Simulation summary

1. germanium (space group Fd-3m) substitutionally doped with gallium to 6.8×10²⁰ atoms/cm³ (1.56 atomic percent), neutral dopants in a periodic supercell, undoped r2SCAN lattice parameters, without SOC, CBM taken at L: DFT-r2SCAN (remark: not checked against measurements) p/N$_A$ 1
2. 2H-WS2 (P63/mmc) with As on 2.08% of the S sites (7.7×10²⁰ cm⁻³), bulk layered crystal, periodic array of neutral dopants, at the undoped r2SCAN+rVV10 lattice, no spin-orbit coupling: HSE06 on r²SCAN+rVV10 geometries (remark: not checked against measurements) p/N$_A$ 1, computed E$_C$ − E$_V$ of the undoped host 1.576 eV
3. Be-doped InP (F-43m, 6.25% of In sites substituted, 1.2×10²¹ cm⁻³), periodic dopant array, charge state q = 0, cell fixed to the undoped r2SCAN+rVV10 lattice, no SOC: LAK on r²SCAN geometries (remark: not checked against measurements) p/N$_A$ 1
4. silicon (space group Fd-3m) substitutionally doped with gallium to 2.3×10²⁰ atoms/cm³ (0.463 atomic percent), periodic charge-neutral doping, pristine r2SCAN lattice constants, SOC not included: LAK on r²SCAN geometries (remark: not checked against measurements) p/N$_A$ 1
5. 2H-MoS2 (P63/mmc) with P on 6.25% of the S sites (2.3×10²¹ cm⁻³), bulk layered crystal, periodic array of neutral dopants, at the undoped r2SCAN+rVV10 lattice, no spin-orbit coupling: LAK on r²SCAN+rVV10 geometries (remark: not checked against measurements) p/N$_A$ 1
6. InAs:Si (F-43m, N_Si = 2.8×10²⁰ cm⁻³, 1.56% of As sites), periodic dopant array, charge state q = 0, cell fixed to the undoped r2SCAN+rVV10 lattice, no SOC: TASK on r²SCAN geometries (remark: not checked against measurements) p/N$_A$ 1
7. InAs:Mg (F-43m, N_Mg = 5.6×10²⁰ cm⁻³, 3.12% of In sites), periodic dopant array, charge state q = 0, cell fixed to the undoped r2SCAN+rVV10 lattice, no SOC: HSE06 on r²SCAN geometries (remark: not checked against measurements) p/N$_A$ 1, computed E$_C$ − E$_V$ of the undoped host 0.381 eV
8. 4H-SiC (P63mc) with Ga on 2.08% of the Si sites (1.0×10²¹ cm⁻³), periodic array of neutral dopants, site beside 4 C (hexagonal), at the undoped r2SCAN lattice, site symmetry 3m, no spin-orbit coupling: TASK on r²SCAN geometries (remark: not checked against measurements; another form is close in energy, and other methods may prefer it) p/N$_A$ 1